DFT results

When MoNi3 (space group Pmmn) is calculated with r2SCAN, the maximum first-shell Ni–neighbour separation r_max is 2.571 Å. When MoIrNi (space group P21/m) (-1% equibiaxial strain in (001)) is calculated with r2SCAN, the maximum first-shell Ni–neighbour separation r_max is 2.810 Å and the out-of-plane strain normal to (001) is 1.022 %. When Fe7Ni3 (space group C2/m) (uniaxial [001] strain of -1%) is calculated with PBEsol, the maximum first-shell Ni–neighbour separation r_max is 2.509 Å and the mean lateral strain ε_lat is 0.220 %. We ran r2SCAN on Ti5Co6Ni (space group Immm) (at 4.5 GPa) and found that its maximum first-shell Ni–neighbour separation r_max is 2.634 Å and its volumetric change is -2.106 %. When CoPt3Ni2Si3 (space group Imm2) (+1% uniaxial strain along [001]) is calculated with r2SCAN, the maximum first-shell Ni–neighbour separation r_max is 2.851 Å and the mean lateral strain ε_lat is -0.455 %. We ran r2SCAN on Co3NiAl2 (space group Cm) (+1.6% equibiaxial strain in (100)) and found that its maximum first-shell Ni–neighbour separation r_max is 2.711 Å and its out-of-plane strain normal to (100) is -2.705 %. When RuNiCu (space group Imm2) is calculated with r2SCAN, the maximum first-shell Ni–neighbour separation r_max is 2.624 Å. When NiVO4 (space group Imma) (-2.4% equibiaxial strain in (001)) is calculated with r2SCAN, the maximum first-shell Ni–neighbour separation r_max is 2.101 Å and the out-of-plane strain normal to (001) is 1.614 %. When TaNb3Ni8Cu4 (space group Fmm2) (at 2.5 GPa) is calculated with r2SCAN, the maximum first-shell Ni–neighbour separation r_max is 2.634 Å and the volumetric change is -1.126 %. When rammelsbergite (NiAs2) (space group Pnnm) (+1.5% biaxial strain in the (001) plane) is calculated with r2SCAN, the maximum first-shell Ni–neighbour separation r_max is 2.393 Å and the out-of-plane strain normal to (001) is -1.475 %. We ran PBEsol on PtNi7 (space group Cmmm) (+2.4% equibiaxial strain in (001)) and found that its maximum first-shell Ni–neighbour separation r_max is 2.652 Å and its out-of-plane strain normal to (001) is -3.036 %. We ran r2SCAN on NbNi2Al8 (space group Immm) (+1.5% equibiaxial strain in (100)) and found that its maximum first-shell Ni–neighbour separation r_max is 2.752 Å and its out-of-plane strain normal to (100) is -1.191 %.